DFT results

| Crystal | Case | Method | Remark | Result |
|---|---|---|---|---|
| the reaction MoO2Cl2* → MoO2Cl* + Cl* on Mo(110) precovered with 3.6 C2H5 per nm² | 1.12 nm² cell | RPBE//rev-vdW-DF2 | it may split as it lands; no saddle, and the path may rise further | energy of the highest point on the proposed path relative to the adsorbed reactant 0.12 eV |
| reaction Ru(dmpd)* → Ru* + dmpd* on Ru(10-11) | dmpd: 2,4-dimethylpentadienyl | RPBE//rev-vdW-DF2 | no saddle, as the path falls straight to the products | energy of the highest point on the proposed path relative to the adsorbed reactant 0.58 eV |
| O3* → O2* + O* on Ir(111) precovered with 5.8 O/nm² | 1.03 nm² cell | r²SCAN+rVV10//rev-vdW-DF2 | the same calculation in rev-vdW-DF2 missed its lab check on clean surfaces' barriers; an adsorbed state may be short-lived; it may split as it lands; no saddle was found on the path | energy of the highest point on the proposed path relative to the adsorbed reactant 0.00 eV |
| reaction Rh(CH2CHCH2)* → Rh* + CH2CHCH2* on Si-terminated MnP-type RhSi(011) (axes b < a < c) | - | RPBE//rev-vdW-DF2 | no saddle was found on the path | energy of the highest point on the proposed path relative to the adsorbed reactant 1.18 eV |
| the reaction SiH3Cl* → SiH3* + Cl* on Si-terminated IrSi(011) (axes b < a < c) | - | r²SCAN+rVV10//rev-vdW-DF2 | the same calculation in rev-vdW-DF2 missed its lab check; no saddle, as the path falls straight to the products; further bonds break past the saddle; the top lies below the separated reactants or products | energy of the highest point on the proposed path relative to the adsorbed reactant -0.03 eV; barrier along the proposed path, relative to the gas-phase reactant -0.49 eV |
| the reaction AlBr2Cl* → AlBr2* + Cl* on Al-terminated Al3Ta(110) | - | r²SCAN+rVV10//rev-vdW-DF2 | the same calculation in rev-vdW-DF2 missed its lab check; no saddle was found on the path; the top lies below the separated reactants or products | energy of the highest point on the proposed path relative to the adsorbed reactant 0.39 eV; barrier along the proposed path, relative to the gas-phase reactant -2.13 eV |
| surface reaction MoO2(ad) → MoO(ad) + O(ad) on the Si termination of tetragonal MoSi2(112) in the presence of preadsorbed Si (16.9 atoms per nm²) | 1.24 nm² cell | r²SCAN+rVV10//rev-vdW-DF2 | the same calculation in rev-vdW-DF2 missed its lab check on clean surfaces' barriers; the surface itself rearranges; the layer rearranges into a lower form than its reference; the layer has a lower arrangement that the search missed; the barrier may be far too high, as the path may not begin at the reactant's lowest pose; counts from the reactant's rearranged layer; no saddle was found on the path | energy of the highest point on the proposed path relative to the adsorbed reactant 1.33 eV; energy at the proposed path's maximum minus that of the non-interacting adsorbed products 1.46 eV |
| surface dissociation step Al(C2H5)2Cl* + * → Al(C2H5)2* + Cl* on Al/Ni-terminated NiAl(110) | - | rev-vdW-DF2 | this method missed its lab check; no saddle was found on the path | energy of the highest point on the proposed path relative to the adsorbed reactant 0.17 eV; barrier along the proposed path, relative to the gas-phase reactant -1.17 eV |